B2GP-PLYP-D3(BJ)//ωB97X-D3(BJ) gives dissociative electron attachment to gas-phase ReS3 yielding ReS2⁻ + S (remark: not checked against measurements; spin-contaminated) a thermochemical threshold E_th(0 K) of 2.68 eV. scalar-relativistic CCSD(T) predicts that an isolated neutral O–Fe atom pair (zero of energy at infinitely separated atoms, lowest electronic state obtained) (remark: not checked against measurements) has an interaction energy ΔE_int at 0.125 Å of 10139.5 eV, an interaction energy ΔE_int at 0.15 Å of 7351.2 eV, an interaction energy ΔE_int at 0.2 Å of 4179.3 eV, an interaction energy ΔE_int at 0.25 Å of 2579.7 eV, an interaction energy ΔE_int at 0.3 Å of 1707.4 eV and an interaction energy ΔE_int at 0.35 Å of 1190.4 eV. r2SCAN predicts that an O atom (bonded to 1 Ga and 2 Zn; 3.71 Å from the defect) at an O vacancy (charge 0; the missing O was bonded to 1 In, 1 Ga and 1 Zn; nearest metals In at 1.5 Å, Zn at 1.7 Å, Ga at 2.7 Å, Zn at 2.9 Å and Zn at 3.5 Å) in low-density amorphous structure of InGaZnO4 at 4.75 grams per cubic centimetre (remark: such values missed their lab check; a learned potential made the glass; includes a lasting rearrangement of the glass) has a NQCC C_Q for ¹⁷O of 4.85 MHz and an electric field gradient asymmetry parameter of 0.73. r²SCAN+rVV10 predicts that the reaction O-H* + ZrCl4 → O-ZrCl3* + HCl at a full inhibitor layer of (dimethylamino)trimethylsilane (bound by SiMe3(NMe2) + H* → SiC3H9* + C2H7N; 2.8 per nm²) on a-SiO2 slab with 4.1 surface OH per nm² (in-plane cell area 1.45 nm²) (remark: not checked against measurements; one patch of a glass that a learned potential made; the slab has a lower form) has a transition-state energy relative to the separated reactants of 0.63 eV, an activation barrier from the adsorbed state of 1.19 eV, a ΔE_TS, inhibited minus uninhibited surface, each at its best site of 1.33 eV, an energy change of reaction from isolated reactants to adsorbed products of 0.43 eV and a ΔE, separated reactants → separated products of 0.21 eV. PBE0-D3(BJ) predicts that the gas-phase reaction W(vinyl)Cl5 → WCl5 + vinyl has a R(W-C_LG) in the reactant, LG = leaving group of 2.094 Å, a total bond order to the leaving ligand (Wiberg-Mayer analysis) of 0.87, a relaxed stretching force constant of the bond being broken of 177 N/m, a Bader fragment charge of the leaving ligand before dissociation of -0.25 e and a ΔE_elec for dissociation into unrelaxed fragments of 254 kJ/mol. r²SCAN with spin–orbit coupling predicts that LaCoAl4 (Pmma) (r2SCAN structure, axes b < c < a) has a ρλ along the a axis at constant λ of 59.1 ×10⁻¹⁶ Ω m², a b-axis ρ₀λ figure of merit in the constant-mean-free-path approximation of 76.8 ×10⁻¹⁶ Ω m², a ρ₀λ product along c (constant mean free path approximation) of 56.2 ×10⁻¹⁶ Ω m² and a ratio λ/⟨σ⟩ of mean free path to direction-averaged conductivity (constant λ) of 62.8 ×10⁻¹⁶ Ω m². PBEsol predicts that H_i in alpha-Ga2O3 (R-3c) (charge state +1) has a shortest H–O interatomic distance of 1.02 Å, a H–O stretching force constant for the nearest O atom of 29.7 eV/Å², a H–O distance to the 2nd nearest O atom of 1.69 Å, a bond-stretching force constant between hydrogen and its 2nd closest oxygen atom of -2.2 eV/Å², a shortest H–Ga interatomic distance of 2.08 Å and a H–Ga stretching force constant for the nearest Ga atom of 3.3 eV/Å². ωB97M-V//ωB97X-D3(BJ) gives gaseous ZnMe(CF3) (name: methyl(trifluoromethyl)zinc) a first vertical ionization energy of 10.49 eV. LAK + Landauer transport predicts that the CsCl-type RuAl Σ3 (111)[1-10] symmetric tilt boundary with P replacing Al (solute concentration per unit boundary area: 3.24 nm⁻²) (remark: the same calculation in r2SCAN missed its lab check on pure metals' clean boundaries; may not be converged) has an increase in resistance-area product over the clean boundary of 0 fΩ m², a specific resistance of 1.52 fΩ m², an average electron reflection coefficient of 67.9 % and an area-normalized Landauer conductance of 0.4457 ×10¹⁵ S/m². HSE06-D3(BJ)//r²SCAN+rVV10 gives the reaction O-H* + AlMe3 → O-AlMe2* + CH4 (first ligand exchange) on hydroxylated m-HfO2(-111) with 2.3 terminal and 2.3 bridging OH groups per nm² (in-plane supercell area 1.31 nm²) (remark: r2SCAN+rVV10 missed its lab check on barriers) an activation energy from the adsorbed state of 0.61 eV, a transition-state energy relative to the separated reactants of -1.62 eV and a reverse barrier from the adsorbed products of 1.73 eV. ωB97X-D3(BJ) predicts that gaseous Mo(CO)5(N2)⁻ (doublet, in loosely held pieces, anion of: pentacarbonyl(dinitrogen)molybdenum) has a shortest molybdenum–carbon distance of 1.935 Å and a shortest molybdenum–nitrogen distance of 4.569 Å. rev-vdW-DF2 predicts that the elementary step SiH2N(CH3)2* + * → SiHN(CH3)2* + H* on Mo(321) (remark: this method missed its lab check) has a transition-state energy relative to the adsorbed reactant of 0.11 eV.